DFT results

1. GeIrTe (space group P2₁/c, #14): r2SCAN elastic constant C11 235 GPa, elastic constant C12 69.8 GPa, elastic constant C13 72.8 GPa, elastic constant C22 305 GPa, elastic constant C23 70.3 GPa, elastic constant C33 248 GPa
2. Ba-Mg-Pt compound BaMg₃Pt₂ (space group C2/m, #12): r2SCAN elastic constant C46 -1.1 GPa
3. C₉H₁₀AsNO₄ (space group P1̄, #2): r2SCAN+rVV10 elastic constant C11 25.3 GPa, elastic constant C12 12.2 GPa, elastic constant C13 12.7 GPa, elastic constant C22 24.2 GPa, elastic constant C23 17.2 GPa, elastic constant C33 21.0 GPa
4. In₃ZrF₇ (indium zirconium fluoride) (space group P1, #1): r2SCAN+rVV10 elastic constant C45 -1.5 GPa, elastic constant C46 2.6 GPa, elastic constant C56 4.6 GPa
5. C13H15O4P (space group P21): r2SCAN+rVV10 elastic constant C11 16.6 GPa, elastic constant C12 11.7 GPa, elastic constant C13 14.8 GPa, elastic constant C22 18.1 GPa, elastic constant C23 11.3 GPa, elastic constant C33 35.3 GPa
6. LiAgAl₂Se₄ (lithium silver aluminum selenide) (space group I4̄, #82): r2SCAN elastic constant C11 67.1 GPa, elastic constant C12 36.4 GPa, elastic constant C13 41.9 GPa, elastic constant C33 61.6 GPa, elastic constant C44 27.3 GPa, elastic constant C66 24.3 GPa
7. ScZrMo₂C₃ (scandium zirconium molybdenum carbide) (space group Cm, #8): r2SCAN elastic constant C11 387 GPa, elastic constant C12 119 GPa, elastic constant C13 131 GPa, elastic constant C22 383 GPa, elastic constant C23 107 GPa, elastic constant C33 305 GPa
8. Ti₂NbB₆ (titanium niobium boride) (space group P6/mmm, #191): r2SCAN elastic constant C11 656 GPa, elastic constant C12 87.5 GPa, elastic constant C13 131 GPa, elastic constant C33 470 GPa, elastic constant C44 261 GPa
9. Mg₅Pd₆P (magnesium palladium phosphide) (space group Cmmm, #65): r2SCAN elastic constant C11 176 GPa, elastic constant C12 48.5 GPa, elastic constant C13 98.3 GPa, elastic constant C22 170 GPa, elastic constant C23 110 GPa, elastic constant C33 117 GPa
10. NdCoGe₃ (neodymium cobalt germanide) (space group I4mm, #107): r2SCAN elastic constant C11 191 GPa, elastic constant C12 66.1 GPa, elastic constant C13 64.2 GPa, elastic constant C33 185 GPa, elastic constant C44 51.6 GPa, elastic constant C66 61.1 GPa
11. InSnTe (indium tin telluride) (space group R3̄m, #166): r2SCAN+rVV10 elastic constant C11 60.8 GPa, elastic constant C12 20.4 GPa, elastic constant C13 13.8 GPa, elastic constant C33 37.2 GPa, elastic constant C44 10.6 GPa, elastic constant C14 -1.3 GPa
12. C₁₂H₁₅N₃S₂ (space group Cc, #9): r2SCAN+rVV10 elastic constant C11 16.4 GPa, elastic constant C12 13.7 GPa, elastic constant C13 7.1 GPa, elastic constant C22 19.8 GPa, elastic constant C23 6.1 GPa, elastic constant C33 17.4 GPa
13. Ba₈As₄OF₂ (space group I4/mmm, #139): r2SCAN+rVV10 elastic constant C11 56.6 GPa, elastic constant C12 52.8 GPa, elastic constant C13 22.3 GPa, elastic constant C33 92.9 GPa, elastic constant C44 13.6 GPa, elastic constant C66 24.6 GPa
14. Na3LaY2Te6 (space group C2/m): r2SCAN+rVV10 elastic constant C46 6.2 GPa
15. La₄Ir₂F (lanthanum iridium fluoride) (space group Fd3̄m, #227): r2SCAN elastic constant C11 77.1 GPa, elastic constant C12 41.3 GPa, elastic constant C44 21.5 GPa
16. ordered CdTe₀.₂₅Se₀.₇₅ (space group R3m, #160): r2SCAN+rVV10 elastic constant C11 74.3 GPa, elastic constant C12 40.6 GPa, elastic constant C13 36.5 GPa, elastic constant C33 78.5 GPa, elastic constant C44 12.1 GPa, elastic constant C14 6.1 GPa